Calculated properties

Formula	Space group	System	experimental value	Functional	Remark	Result
Sr4Fe4O11	Cmmm	(021) surface	-	DFT (r2SCAN)	-	surface energy per unit area 1.16 J m⁻²
RhSbSe	P213	-	-	r2SCAN+rVV10	-	formation energy -0.65 eV atom⁻¹
two-layer pseudowollastonite (CaSiO$_{3}$)	C2/c	temperature: 300, mass of: Ca, mass: 87.6	-	Boltzmann equation in PET-MAD, on a structure that the potential relaxed and DFT didn't, with Ca's mass set to 87.6	-	off-diagonal share of the phonon thermal conductivity at 300 K (BTE, machine-learned force field, mass of one atomic species changed) 44.98 %; four-phonon scattering fraction for heat-carrying phonons at 300 K (BTE, MLIP, one element's mass changed) 10.8 %; κ-weighted median phonon MFP at 300 K with mass substitution on one element (Boltzmann transport, ML force field) 6.2 nm; κ$_{lat}$(300 K) along the a axis from the BTE with MLIP force constants and mass substitution on one element 1.18 W/(m·K); MLIP-based phonon thermal conductivity in the b direction at 300 K from Boltzmann transport theory with one element's mass artificially altered 1.08 W/(m·K); MLIP-based κ$_{ph}$ parallel to c at 300 K from the Peierls–Boltzmann equation, with one element assigned a different atomic mass 1.30 W/(m·K)
V$_{12}$CoGa$_{3}$	Pmmm	-	-	Meep, on r2SCAN	-	photomask dense-line image contrast 92.9 %; best focus (BF) difference between two pitches on the photomask 10.9 nm
WC-type VN	-	-	VN (cubic, Fm-3m): formation enthalpy = -217 kJ/mol	DFT (r2SCAN)	-	formation energy -1.36 eV atom⁻¹
BaCaTi$_{2}$O$_{6}$	Amm2	-	-	HSE06 with spin-orbit coupling where it matters, averaged at 300 K, over all directions	-	direction-averaged hole mass from HSE06 1.44 m₀
ZrFe3Ge2	Pmmn	(001) surface	-	DFT (r2SCAN)	-	surface energy per unit area 1.95 J m⁻²
Ag$_{2}$HgSiTe$_{4}$	I-42m	-	-	r2SCAN+rVV10	-	lattice contribution to the thermal conductivity at 300 K, maximized over direction (Boltzmann equation, r2SCAN functional) 0.51 W/(m·K)
Bi2Fe4O9	Pbam	double counting: following, kelvin: 600	-	PBEsol+DMFT at 600 K	-	share of the density of states projected onto magnetic ions at the poorer gap edge in dynamical mean-field theory (0 if there is no gap or a wide band sets it) 6 %
FeTaO$_{4}$	P2/c	temperature: 300	-	DFT (r2SCAN)	-	four-phonon scattering fraction for heat-carrying modes at 300 K from the Boltzmann transport equation with r2SCAN 4.3 %; Λ at κ$_{cum}$/κ$_{L}$ = 0.5 (r2SCAN phonon BTE, 300 K) 40.5 nm
Cd$_{2}$AsI	Pna2$_{1}$	-	-	r2SCAN+rVV10	-	formation energy -0.35 eV atom⁻¹
orthorhombic CrVO4	Cmcm	temperature: 300, grain: 50, mass of: V, mass: 31.0	-	Boltzmann equation in r2SCAN+U, with V's mass set to 31	without scattering by spins	orientation-averaged phonon thermal conductivity at 300 K from the Boltzmann transport equation using r²SCAN+U and a modified mass for one element 29.35 W/(m·K); maximum directional κ$_{lat}$ at T = 300 K from the phonon BTE with r²SCAN+U force constants and an artificial mass for one element 30.88 W/(m·K); smallest principal value of the lattice thermal conductivity tensor at 300 K from the Boltzmann transport equation with r²SCAN+U and a modified mass for one element 27.07 W/(m·K); ratio of κ$_{ph}$ in the most conductive direction to that in the least conductive at 300 K with one element assigned a different mass (BTE, r2SCAN with Hubbard U) 1.14; average isotopically pure lattice thermal conductivity at 300 K (BTE, r2SCAN+U, atomic mass of one element modified) 29.57 W/(m·K); r²SCAN+U phonon BTE thermal conductivity in the a direction at 300 K with a modified mass for one atomic species 30.12 W/(m·K)
ZrMoGe(112) surface	Pnma	-	-	DFT (r2SCAN)	-	workfunction 4.15 eV
Ag$_{2}$CdSiSe$_{2}$S$_{2}$	C2	-	-	vdW-DF-cx	-	theoretical density 5.15 g/cm³; energy relative to competing phases 47 meV per atom
InP	-	-	-	DD-r2SCANH with spin-orbit coupling	-	lowest direct band-to-band transition energy minus band gap in DD-r2SCANH 0.00 eV
Nb$_{2}$BN	Cmcm	-	-	DFT (r2SCAN)	-	room-temperature resistivity 24.4 μΩ-cm
Cd$_{3}$ZnS$_{4}$	P-43m	temperature: 300, mass of: Cd, mass: 65.4	-	Boltzmann equation in PET-MAD, on a structure that the potential relaxed and DFT didn't, with Cd's mass set to 65.4	-	off-diagonal share of the phonon thermal conductivity at 300 K (BTE, machine-learned force field, mass of one atomic species changed) 1.65 %; four-phonon scattering fraction for heat-carrying phonons at 300 K (BTE, MLIP, one element's mass changed) 28.1 %; κ-weighted median phonon MFP at 300 K with mass substitution on one element (Boltzmann transport, ML force field) 173.3 nm; κ$_{lat}$(300 K) along the a axis from the BTE with MLIP force constants and mass substitution on one element 13.67 W/(m·K); MLIP-based phonon thermal conductivity in the b direction at 300 K from Boltzmann transport theory with one element's mass artificially altered 13.67 W/(m·K); MLIP-based κ$_{ph}$ parallel to c at 300 K from the Peierls–Boltzmann equation, with one element assigned a different atomic mass 13.67 W/(m·K)
Cu$_{2}$PS$_{4}$	I-4	-	-	DFT (r2SCAN)	-	formation energy -0.31 eV atom⁻¹
TmTl$_{7}$	Fm-3m	-	-	DFT (r2SCAN)	-	width of the energy window where the principal components of Re ε differ in sign 0.00 eV; C* (CIE L*C*h) 3; CIE L* 90; a* 2; b* (yellowness/blueness) 2; lowest plasma energy ħω_p over all polarisations 5.70 eV
NaCaBi(11-21) surface	P-62m	-	-	DFT (r2SCAN)	may be polar	surface energy per unit area 0.54 J m⁻²
Ti$_{2}$PtN	Cmcm	-	-	DFT (r2SCAN)	-	room-temperature resistivity 29.6 μΩ-cm
CaPb$_{3}$Te$_{4}$	Cmmm	temperature: 600, carriers: holes, doping: 19	-	phonons at Γ and the response to a field (r2SCAN+rVV10)	-	AMSET input static dielectric constant ε$_{0}$ 84.3; effective polar optical phonon energy 14 meV
LaTi$_{2}$N$_{2}$	Immm	-	-	DFT (r2SCAN)	-	formation energy -1.52 eV atom⁻¹
Bi$_{2}$MnPdO$_{6}$	C2/c	-	-	r2SCAN+U	the magnetic order is undecided	largest atomic magnetic moment 2.89 μB; magnetic polarization J 0.47 T; ferromagnetic stabilization energy relative to the lowest competing magnetic order 2 meV per magnetic atom